First-principles data

Within DFT-HSE06, a Sr_La-Mg_Al pair in rhombohedral lanthanum aluminate [R-3c, #167] is found to have an E_bind (positive if bound) for neutral pair from neutral constituents of 0.47 eV.

Within r2SCAN+rVV10, the Ge_Sb–Sb_Ge double antisite in hexagonal GST [P-3m1, #164] (charge: 0) is found to have an antisite pair formation energy (nearby sites) of -0.17 eV.

Within DFT-HSE06, the point defect Mo_i in tetragonal MoCu2Se4 [P-42m, #111] is found to have an E(+2/+1) - E_VBM of 0.34 eV, an E_CBM - E(+2/+1) of 1.01 eV, an E(+1/0) - E_VBM of 1.07 eV and an E_CBM - E(+1/0) of 0.28 eV.

Within r2SCAN with HSE06 band edges, C on P's site in Na3BP2 [P21/c] (site 4e at 0.45 0.06 0.73) (remark: further charges may be stable) is found to have a ZPL position for electron capture by a center of charge 0 of 1.47 eV, a lattice relaxation energy for electron capture by the 0 charge state of 0.51 eV, an average phonon energy for electron capture in charge state 0 of 38 meV, a lower bound on the Huang–Rhys factor S for electron capture in charge state 0 of 13.6, a classical nonradiative multiphonon (NMP) barrier for electron capture in charge state 0 of 0.44 eV and a PL band maximum ħω_max for radiative capture of a CBM electron in charge state 0 of 0.95 eV.

Within DFT-HSE06, the point defect Vac_Ga in monoclinic GaAgTeSe [Cc, #9] is found to have an E(-2/-3) - E_VBM of 1.03 eV and an E_CBM - E(-2/-3) of 0.26 eV.

Within DFT-r2SCAN, a (01-12) slab of Chevrel-phase Mo6YSe8 (top layer Se, then half a layer of Se and Mo) is found to have a mean of the two principal surface stresses (tension positive) of 0.9 N/m.

A (112) slab of defect chalcopyrite cadmium gallium selenide [I-4, #82] (top layer 1.5 Se (out of 2 Se), then CdGa2, from the bulk band edges) was studied in DFT-HSE06, where its valence band maximum below the vacuum level equals 6.84 eV.

The point defect Se_As in trigonal Mg2CaAs2 [P-3m1, #164] was studied in r2SCAN with HSE06 band edges, where its E(+1/0) - E_VBM equals 1.88 eV and its E_CBM - E(+1/0) equals 0.03 eV.

The point defect Vac_Sr in CaFe2O4-type strontium yttrium oxide was studied in r2SCAN with HSE06 band edges (remark: further charges may be stable), where its E(+2/0) - E_VBM equals 0.43 eV, its E_CBM - E(+2/0) equals 4.88 eV, its E(-1/-2) - E_VBM equals 0.93 eV and its E_CBM - E(-1/-2) equals 4.38 eV.

Within DFT-r2SCAN, the (10-10) surface of ScCuSi [P-62m] (ending in half a plane of Cu over Si) is found to have an electron work function of 4.38 eV.

A (010) slab of orthorhombic CdSiN2 [Pna21, #33] (top layer N, then CdSi, from the bulk band edges) was studied in DFT-HSE06, where its valence band maximum below the vacuum level equals 6.22 eV.

B on Al's site next to Li on Al's site in wurtzite AlN [P63mc] was studied in PBE0 (remark: the host may rearrange around B_Al–Li_Al(+2); the host may rearrange around B_Al–Li_Al(+1)), where its E(+2/+1) - E_VBM equals 0.72 eV.

The random-alloy phase of CdxMn1−xSe (x = 0.5) [F-43m, #216] was studied in r2SCAN+rVV10, where its average Cd–Se bond length equals 2.64 Å and its average Mn–Se bond length equals 2.53 Å.

Within r2SCAN+rVV10, the (130) surface of ZrS3 [Cmcm] (ending in S over S and ZrS, from the bulk band edges) is found to have a valence band maximum below the vacuum level of 5.94 eV.

Ru vacancy in RuSbS [P21/c] was studied in r2SCAN with HSE06 band edges (remark: further charges may be stable), where its number of unpaired electrons in the +1 charge state equals 1, its number of unpaired electrons in the -1 charge state equals 1 and its number of unpaired electrons in the -2 charge state equals 0.00.

Within r2SCAN+rVV10, an electron trapped by its own lattice distortion in monoclinic LaSb3Te6 [P21/m, #11] (remark: no self-trapped carrier was found) is found to have an energy gain of the trapped state over the delocalized state of 0.00 eV.